- Mo$_5$Si$_3$C Nowotny phase: r2SCAN ρ 8.01 g/cm3, signed distance to the hull of all other phases (positive above) 41 meV/atom, cohesive energy of the solid 5.85 eV/atom, electronic density of states at the Fermi level N(E$_F$) 0.46 per eV per atom
- zirconium copper silicide (Zr$_3$Cu$_4$Si$_2$) (P$\bar{6}$2m): r2SCAN ρ 7.00 g/cm3, signed distance to the hull of all other phases (positive above) -13 meV/atom, cohesive energy of the solid 5.23 eV/atom, electronic density of states at the Fermi level N(E$_F$) 0.37 per eV per atom
- cesium uranium oxide (Cs$_2$UO$_4$) (I4/mmm): r2SCAN ρ 6.50 g/cm3, signed distance to the hull of all other phases (positive above) -107 meV/atom, cohesive energy of the solid 5.44 eV/atom [expt.: density = 6.6 g/cm³ (tetragonal, 298 K)]
- magnesium beryllium bromide (MgBe$_2$Br$_6$) (Pmm2): rev-vdW-DF2 ρ 3.66 g/cm3, signed distance to the hull of all other phases (positive above) 58 meV/atom
- LiCN (Pnma): r2SCAN ρ 1.04 g/cm3, signed distance to the hull of all other phases (positive above) 308 meV/atom, cohesive energy of the solid 4.99 eV/atom [expt.: density = 1.0755 g/cm³ (orthorhombic)]
- Mg$_3$NiPt$_2$Sn$_3$ intermetallic (Imm2): r2SCAN ρ 8.06 g/cm3, signed distance to the hull of all other phases (positive above) 11 meV/atom, cohesive energy of the solid 4.00 eV/atom, electronic density of states at the Fermi level N(E$_F$) 0.44 per eV per atom
- Sb$_2$PoSe$_2$ (R$\bar{3}$m): r²SCAN+D4 ρ 6.78 g/cm3, signed distance to the hull of all other phases (positive above) 86 meV/atom
- AgHg$_2$AsI$_2$ (I$\bar{4}$2d): r²SCAN+D4 ρ 7.04 g/cm3, signed distance to the hull of all other phases (positive above) 18 meV/atom